Computed values

DFT (r2SCAN) run on orthorhombic Au2Pt3Sr3Ba (Cmcm, no. 63) finished: enthalpy of formation = -0.82 eV atom⁻¹
DFT (r2SCAN) run on NaAgFe2S4 (Pc) finished: maximum on-site magnetic moment = 3.68 μ_B, magnetisation μ0M = 0.63 T
r2SCAN, by a search for non-collinear orders run on trigonal AlFe3Mg7Ag7O3F27 (P3, no. 143) finished: net magnetic moment (non-collinear calculation) = 0.00 μB per formula unit
DFT (r2SCAN) run on monoclinic CaAs2Se4 (C2/c, no. 15) finished: E_exf = 6.8 meV/Å²
DFT (r2SCAN) run on Ba3P2F4 (C2221) finished: total magnetic moment per atom = 0.00 μ_B/atom
DFT (r2SCAN) run on orthorhombic Al4Hf (Cmcm, no. 63), without spin polarization finished: atomic volume = 16.7 A^3/atom
DFT (r2SCAN) run on triclinic AlLaO3 (P-1, no. 2) finished: enthalpy of formation = -3.51 eV atom⁻¹ [lab value: AlLaO3 (perovskite, R-3c): formation enthalpy = -1801.6 kJ/mol, or -3.7345 eV/atom (298 K)]
DFT (r2SCAN) run on orthorhombic BiAuCs2 (Cmcm, no. 63) finished: atomic volume = 44.6 A^3/atom
DFT (r2SCAN) run on monoclinic TiGe5 (P21/m, no. 11) finished: enthalpy of formation = -0.15 eV atom⁻¹
HSE06 fit to orders, Monte Carlo run on YCu2O4 (C2/c), transition: Néel (remark: from a doubtful fit) finished: T_N from exchange constants fitted to HSE06 energies of spin configurations = 11 K
DFT (r2SCAN) run on La2Co3 (Cmce) finished: enthalpy of formation = -0.02 eV atom⁻¹
DFT (r2SCAN) run on hexagonal Al3In2Sc2MnO12 (P-6m2, no. 187) finished: maximum on-site magnetic moment = 3.02 μ_B, magnetisation μ0M = 0.00 T, min(E_non-FM) − EFM = -147 meV per magnetic atom
DFT (r2SCAN) run on tetragonal CrV4B4 (I4/mmm, no. 139) finished: density = 5.84 g/cc, energy of cohesion = 5.95 eV atom⁻¹, total density of states (TDOS) at EF = 0.405 per eV per atom
DFT (r2SCAN) run on rutile IrO2, plane: (0 0 1), along: 1 1 0 finished: ideal shear strength (ISS) = 42.8 GPa, critical shear strain γc at peak stress = 40 %
r2SCAN+rVV10 run on monoclinic Bi8Nd11Na17O36 (Cm, no. 8) (remark: 4f moments left out) finished: total magnetic moment per atom = 0.00 μ_B/atom
DFT (r2SCAN) run on monoclinic Be3LiBO5 (P21, no. 4) finished: bulk modulus K = 205 GPa